Simulation summary

When O vacancy in the vicinity of the a-InGaZn4O7/a-HfO2 interface (3.1 Å into the amorphous HfO2 from interface 2, at a site bonded to 3 Hf + 1 Zn) is calculated with DFT-HSE06 (remark: one site in one model; this method missed its lab check), the isotropic Hf-177 hyperfine coupling of the atom with the most spin (charge state +1) is 145.2 MHz.

When an O vacancy near the interface of the (001) face of monoclinic HfO2 on amorphous SiO2 (2.5 Å into the monoclinic HfO2 from interface 1, at a site bonded to 4 Hf) is calculated with DFT-HSE06 (remark: one site in one model; this method missed its lab check), the isotropic Hf-177 hyperfine coupling of the atom with the most spin (charge state -1) is 42.7 MHz.

We ran DFT-HSE06 on an O vacancy with added H near the interface of amorphous HfO2 on amorphous Al2O3 (0.1 Å into the amorphous Al2O3 from interface 1) (remark: one site in one model; the passivant doesn't stay bonded at the defect; this method missed its lab check) and found that its isotropic Hf-177 hyperfine coupling of the atom with the most spin (charge state +2) is 531.5 MHz.

When V_O near the HfO2/Si(001) interface (6.6 Å into the amorphous HfO2 from interface 2, the lower (001) face of Si against HfO2, at a site bonded to 3 Hf) is calculated with DFT-HSE06 (remark: one site in one model; this method missed its lab check), the isotropic Hf-177 hyperfine coupling of the atom with the most spin (charge state +1) is 419.6 MHz.

When O vacancy in the vicinity of the a-InGa3Zn2O8/a-HfO2 interface (2.0 Å into the amorphous HfO2 from interface 2, at a site bonded to 3 Hf) is calculated with DFT-HSE06 (remark: one site in one model; this method missed its lab check), the isotropic Hf-177 hyperfine coupling of the atom with the most spin (charge state +1) is 232.1 MHz.

When an O vacancy near the interface of orthorhombic Hf0.5Zr0.5O2(100) on amorphous SiO2 (5.7 Å into the orthorhombic Hf0.5Zr0.5O2 from interface 2, at a site bonded to 2 Hf + 1 Zr) is calculated with DFT-HSE06 (remark: one site in one model; this method missed its lab check), the isotropic Hf-177 hyperfine coupling of the atom with the most spin (charge state +1) is 155.5 MHz.